{"formula": "a-SiO2 with a surface OH coverage of 4.1 per nm²", "case": "reaction O-H* + EtI → O-C2H5* + HI (EtI = iodoethane), 1.45 nm² surface unit cell", "xc": "HSE06-D3(BJ)//r2SCAN+rVV10", "remark": "r2SCAN+rVV10 missed its lab check on barriers; one patch of a glass that a learned potential made; the slab has a lower form", "activation barrier (from the adsorbed state) [eV]": 2.22, "transition-state energy (relative to the separated reactants) [eV]": 1.34}
{"formula": "clean GaN(11-20)", "case": "reaction N2H4(g) → N2H3* + H* (dissociative adsorption; N2H3 goes to the Ga atom and H to the N atom) at two bonded surface atoms (bare Ga and bare N), 1.14 nm² cell", "xc": "r2SCAN+rVV10", "remark": "this method missed its lab check on barriers", "activation barrier (from the adsorbed state) [eV]": 1.68, "transition-state energy (relative to the separated reactants) [eV]": -0.47, "reverse barrier [eV]": 1.65}
{"formula": "hydroxylated m-ZrO2(-111) (4.5 bridging OH nm⁻²)", "case": "etch step *Zr + *OH + HF(g) + HF(g) → *Zr-F + HF(g) + H2O(g) (HF turning OH into H2O, with a second HF as the proton's relay), surface unit cell of 1.33 nm²", "xc": "r2SCAN+rVV10", "remark": "not checked against measurements; no saddle was found; the barrier from the intact adsorbed state is unknown", "activation barrier (from the start of the path) [eV]": 0.00, "overall barrier (largest rise from any state to a later one, desorption included) [eV]": 1.99}
{"formula": "bare Si(001)-(2×1) surface, biaxial strain +3.0%", "case": "reaction Sb (second layer) + Si (top layer) → Sb (top layer) + Si (second layer) (direct exchange between the top two layers; the two bonded atoms swap places directly, with no adatom or vacancy to help), surface cell area 2.51 nm²", "xc": "rev-vdW-DF2//r2SCAN+rVV10", "remark": "not checked against measurements; a bare dimer is flat rather than buckled in some state; its electronic state is in doubt; on this stretched face a flat dimer may be lower", "activation barrier [eV]": 0.81, "reverse barrier [eV]": 1.61}
{"formula": "(001)-oriented silicon with a chemisorbed hydrogen adlayer (2×1 reconstruction)", "case": "reaction GeH3SiH3(g) + H* → GeH3* + SiH4(g) (exchange with a surface group; the molecule's Ge atom gives one of its own H atoms to the leaving group, and takes the surface's) at a surface Ge atom next to Ge, 2.36 nm² surface cell", "xc": "HSE06-D3(BJ)//r2SCAN+rVV10", "remark": "not checked against measurements", "activation barrier (from the adsorbed state) [eV]": 1.70, "transition-state energy (relative to the separated reactants) [eV]": 1.17, "reverse barrier (from the adsorbed products) [eV]": 1.89, "overall barrier (largest rise from any state to a later one, desorption included) [eV]": 1.70}
{"formula": "Co(0001) (clean surface)", "case": "reaction Zr(NMe2)4 → Zr(NMe2)3* + NMe2* (Zr(NMe2)4 = tetrakis(dimethylamido)zirconium), 0.84 nm² surface unit cell", "xc": "r2SCAN+rVV10", "remark": "this method missed its lab check on barriers; crowded by its periodic images", "activation barrier (from the adsorbed state) [eV]": 0.37, "transition-state energy (relative to the separated reactants) [eV]": -2.38}
{"formula": "dimer-reconstructed Si(100)-(2×1) surface with each dimer atom capped by one H", "case": "etch step H2O2(g) → H2O (near the surface, with no covalent bond to it) + O (on the site's own Si and its neighbour Si), with the surface's Si-Si (the named bond) parted (the first reaction of H2O2 near the Si-Si dimer bond of (*O)(*Si)(*SiH)SiH; O inserted in one of its back bonds), surface unit cell of 1.18 nm²", "xc": "HSE06-D3(BJ)//r2SCAN+rVV10 with a CCSD(T) cluster correction", "remark": "r2SCAN+rVV10 missed its lab check on barriers; another bond may react more easily", "activation barrier (from the adsorbed state) [eV]": 0.93, "transition-state energy (relative to the separated reactants) [eV]": 0.61, "reverse barrier [eV]": 6.57, "overall barrier (largest rise from any state to a later one) [eV]": 0.93}
{"formula": "bare α-Al2O3(0001)", "case": "ligand transfer O* + NbCl5 → O-NbCl4* + Cl*, which hands Cl to a top Al atom (originally bonded to 3 O), 1.37 nm² cell", "xc": "rev-vdW-DF2//r2SCAN+rVV10", "remark": "not checked against measurements; a higher saddle may lie on the way", "activation barrier (from the adsorbed state) [eV]": 0.07, "transition-state energy (relative to the separated reactants) [eV]": -2.65, "reverse barrier [eV]": 0.58, "overall barrier (largest rise from any state to a later one) [eV]": 0.07}
{"formula": "OH/4H-SiC(0001) (1 OH per surface Si site)", "case": "etch step (*C)3Si(OH) + HBr(g) → (*C)3SiBr + H2O(g) (HBr replacing OH), 0.98 nm² supercell", "xc": "HSE06-D3(BJ)//r2SCAN+rVV10 with a ωB97M-V cluster correction", "remark": "r2SCAN+rVV10 missed its lab check on barriers; a higher saddle may lie on the way; on the hexagonally stacked one of this polytype's two terraces; the saddle covers only a later part of the step; the saddle may be that of another motion", "activation barrier (from the adsorbed state) [eV]": 2.63, "transition-state energy (relative to the separated reactants) [eV]": 2.36, "overall barrier (largest rise from any state to a later one, desorption included) [eV]": 2.63}
{"formula": "a-Ta2O5 with a surface OH coverage of 4.7 per nm²", "case": "reaction O-H* + Ru(EtCp)(dmpd) → O-Ru(dmpd)* + EtCpH (Ru(EtCp)(dmpd) = (2,4-dimethylpentadienyl)(ethylcyclopentadienyl)ruthenium), 1.27 nm² surface unit cell", "xc": "ωB97M-V//r2SCAN+rVV10", "remark": "r2SCAN+rVV10 missed its lab check on barriers; one patch of a glass that a learned potential made; the saddle may be that of another motion; the slab has a lower form", "activation barrier (from the adsorbed state) [eV]": 1.72, "transition-state energy (relative to the separated reactants) [eV]": 0.15}
{"formula": "mixed OH- and H-terminated Ge(100)-(2×1), one of each on every dimer, OH all on one side of the dimer row", "case": "reaction O-H* + AlCl3 → O-AlCl2* + HCl (first ligand exchange), surface cell area 1.28 nm²", "xc": "r2SCAN+rVV10", "remark": "this method missed its lab check on barriers", "activation barrier (from the adsorbed state) [eV]": 0.89, "transition-state energy (relative to the separated reactants) [eV]": -1.48, "reverse barrier (from an intermediate) [eV]": 0.21, "overall barrier (largest rise from any state to a later one, desorption included) [eV]": 1.12}
{"formula": "LaF3(0001)", "case": "ligand transfer F* + AlCl(CH3)2 → CH3* + AlFCl(CH3), which hands CH3 to a top La atom (originally bonded to 9 F), surface unit cell of 1.33 nm²", "xc": "rev-vdW-DF2//r2SCAN+rVV10", "remark": "r2SCAN+rVV10 missed its lab check on barriers; a higher saddle may lie on the way; a lower path may exist", "activation barrier (from the adsorbed state) [eV]": 2.19, "transition-state energy (relative to the separated reactants) [eV]": 0.56, "reverse barrier (from an intermediate) [eV]": 0.29, "overall barrier (largest rise from any state to a later one, desorption included) [eV]": 2.66}